ordered Mg0.8Zn0.2S (space group R3m), [11-20] axis strained uniaxially by -1.5% by DFT-LDA -> conduction-band effective mass 0.23 m₀
GaTaO4 (gallium orthotantalate) (space group C2/m) by r²SCAN (remark: doubtful) -> conduction-band effective mass 1.51 m₀
double perovskite cesium sodium scandium chloride by r²SCAN (remark: doubtful) -> conduction-band effective mass 3.18 m₀
ordered Ge0.5Si0.5O2 (space group Fdd2) by vdW-DF-cx -> conduction-band effective mass 0.57 m₀
HfSiO4 (hafnium(IV) silicate) (space group I4_1/amd) by GLLB-SC (remark: doubtful: the result may have an error that comes from the set-up or the analysis) -> conduction-band effective mass 2.05 m₀
BaSr2Mg3O6 (space group C2), +3% shear strain between [100] and [010] by GGA-PBEsol -> conduction-band effective mass 0.39 m₀
Cu2GaAlO4 (space group P-3m1), under biaxial strain of +0.8% in the (0001) plane by r²SCAN -> conduction-band effective mass 0.56 m₀
Cu2BiSbS2F4 (space group Amm2) by DFT-LDA -> conduction-band effective mass 0.46 m₀
SiI3At (space group Pmn21) by HSE06+D3 -> conduction-band effective mass 1.69 m₀
NaMg2AlSeS3 (space group Cm), under biaxial strain of +1% in the (010) plane by HSE -> conduction-band effective mass 0.27 m₀
ZnBH5 (space group C2/c) by r²SCAN -> conduction-band effective mass 0.51 m₀
Ba2Sb2O7 (space group C2/m), in the unit cell of Ba2As2O7 by r²SCAN -> conduction-band effective mass 0.49 m₀